InGaO3 (R-3) by r²SCAN shifted to the HSE06 gap => refractive index at long wavelengths 1.98, electronic permittivity 3.92, refractive index at 589 nm 2.02, birefringence at long wavelengths 0.025, birefringence at 589 nm 0.024, Abbe number 30
Mn2Fe(PO4)3 (C2/c) by r²SCAN+U shifted to the HSE06 gap => refractive index at long wavelengths 1.94, electronic permittivity 3.76, refractive index at 589 nm 2.14, birefringence at long wavelengths 0.120, birefringence at 589 nm 0.171, onset of direct absorption at 1 per μm 2.29 eV
CsTlMgBr4 (P21/m) by r²SCAN+rVV10 shifted to the HSE06 gap => refractive index at long wavelengths 1.85, electronic permittivity 3.41, refractive index at 589 nm 1.89, birefringence at long wavelengths 0.056, birefringence at 589 nm 0.064, Abbe number 25
Ba6Y2W3O18 (R-3m) by r²SCAN shifted to the HSE06 gap => refractive index at long wavelengths 2.08, electronic permittivity 4.32, refractive index at 589 nm 2.13, birefringence at long wavelengths 0.044, birefringence at 589 nm 0.048, Abbe number 29
Rb3Na2PbF9 (P-3m1) by r²SCAN shifted to the HSE06 gap => refractive index at long wavelengths 1.46, electronic permittivity 2.14, refractive index at 589 nm 1.48, birefringence at long wavelengths 0.017, birefringence at 589 nm 0.020, Abbe number 43
Ta3SeI3Br4 (P3m1) by r²SCAN+rVV10 shifted to the HSE06 gap => refractive index at long wavelengths 2.72, electronic permittivity 7.38, refractive index at 589 nm 2.77, birefringence at long wavelengths 0.403, birefringence at 589 nm 0.141, onset of direct absorption at 1 per μm 1.50 eV
Na3Sc2SbTe6 (C2/m) by r²SCAN+rVV10 shifted to the HSE06 gap => refractive index at long wavelengths 3.05, electronic permittivity 9.32, refractive index at 589 nm 3.97, birefringence at long wavelengths 0.385, birefringence at 589 nm 1.136, onset of direct absorption at 1 per μm 2.23 eV
Ba2MnS3 (Cmcm) by r²SCAN+rVV10 shifted to the HSE06 gap => refractive index at long wavelengths 2.17, electronic permittivity 4.70, refractive index at 589 nm 2.28, birefringence at long wavelengths 0.079, birefringence at 589 nm 0.106, onset of direct absorption at 1 per μm 3.17 eV
Fr3V3O8 (P-3m1) by r²SCAN+U shifted to the HSE06 gap => refractive index at long wavelengths 2.01, electronic permittivity 4.04, refractive index at 589 nm 2.08, birefringence at long wavelengths 0.057, birefringence at 589 nm 0.081, onset of direct absorption at 1 per μm 3.43 eV
BaGdCl5 (C2/c) by r²SCAN+rVV10 shifted to the HSE06 gap => refractive index at long wavelengths 1.83, electronic permittivity 3.33, refractive index at 589 nm 1.85, birefringence at long wavelengths 0.033, birefringence at 589 nm 0.035, Abbe number 48
CsRb2At3 (P-3m1) by r²SCAN+rVV10 shifted to the HSE06 gap => refractive index at long wavelengths 1.78, electronic permittivity 3.17, refractive index at 589 nm 1.83, birefringence at long wavelengths 0.002, birefringence at 589 nm 0.002, Abbe number 21
ScNiAs (F-43m) by r²SCAN shifted to the HSE06 gap => refractive index at long wavelengths 3.87, electronic permittivity 15.0, refractive index at 589 nm 4.66, onset of direct absorption at 1 per μm 1.63 eV, calculated onset above band gap 0.92 eV, onset of direct absorption at 10 per μm 1.68 eV
KLiU2S5 (I4/mcm) by r²SCAN shifted to the HSE06 gap => refractive index at long wavelengths 2.59, electronic permittivity 6.70, refractive index at 589 nm 2.78, birefringence at long wavelengths 0.430, birefringence at 589 nm 0.437, onset of direct absorption at 1 per μm 1.96 eV
ordered Cs0.5K0.5CaAs (P4mm) by r²SCAN+rVV10 shifted to the HSE06 gap => refractive index at long wavelengths 2.39, electronic permittivity 5.70, refractive index at 589 nm 2.73, birefringence at long wavelengths 0.009, birefringence at 589 nm 0.006, onset of direct absorption at 1 per μm 2.43 eV
Ba4B11O20F (Cmc21) by r²SCAN shifted to the HSE06 gap => refractive index at long wavelengths 1.63, electronic permittivity 2.64, refractive index at 589 nm 1.64, birefringence at long wavelengths 0.014, birefringence at 589 nm 0.015, Abbe number 76
Cs2GaH3P4O14 (P21/c) by r²SCAN shifted to the HSE06 gap => refractive index at long wavelengths 1.56, electronic permittivity 2.43, refractive index at 589 nm 1.57, birefringence at long wavelengths 0.020, birefringence at 589 nm 0.020, Abbe number 81
C14H10N2 (P21/c) by r²SCAN+rVV10 shifted to the HSE06 gap => refractive index at long wavelengths 2.00, electronic permittivity 4.01, refractive index at 589 nm 2.13, birefringence at long wavelengths 0.707, birefringence at 589 nm 0.882, Abbe number 9.3
Tl3HoEr2Te6 (C2/m) by r²SCAN+rVV10 shifted to the HSE06 gap => refractive index at long wavelengths 3.01, electronic permittivity 9.04, refractive index at 589 nm 3.48, birefringence at long wavelengths 0.086, birefringence at 589 nm 0.088, onset of direct absorption at 1 per μm 2.41 eV
LiBaBiS3 (Pnma) by r²SCAN shifted to the HSE06 gap => refractive index at long wavelengths 2.73, electronic permittivity 7.46, refractive index at 589 nm 3.09, birefringence at long wavelengths 0.207, birefringence at 589 nm 0.508, onset of direct absorption at 1 per μm 2.35 eV
FrMnAlF6 (Imma) by r²SCAN+U shifted to the HSE06 gap => refractive index at long wavelengths 1.49, electronic permittivity 2.21, refractive index at 589 nm 1.50, birefringence at long wavelengths 0.004, birefringence at 589 nm 0.004, Abbe number 89
PbRe2O8 (lead perrhenate) (P31m) by r²SCAN shifted to the HSE06 gap => refractive index at long wavelengths 2.06, electronic permittivity 4.26, refractive index at 589 nm 2.12, birefringence at long wavelengths 0.036, birefringence at 589 nm 0.042, Abbe number 26
LiSr2ScB4O10 (P21/c) by r²SCAN shifted to the HSE06 gap => refractive index at long wavelengths 1.69, electronic permittivity 2.86, refractive index at 589 nm 1.71, birefringence at long wavelengths 0.074, birefringence at 589 nm 0.077, Abbe number 64
Cs2Ag2MnBr6 (R-3m) by r²SCAN+U+rVV10 shifted to the HSE06 gap => refractive index at long wavelengths 1.89, electronic permittivity 3.59, refractive index at 589 nm 1.96, birefringence at long wavelengths 0.079, birefringence at 589 nm 0.103, Abbe number 16
Gd4TiO4Se4 (C2/m) by r²SCAN shifted to the HSE06 gap => refractive index at long wavelengths 2.66, electronic permittivity 7.09, refractive index at 589 nm 2.36, birefringence at long wavelengths 0.525, birefringence at 589 nm 0.656, onset of direct absorption at 1 per μm 1.41 eV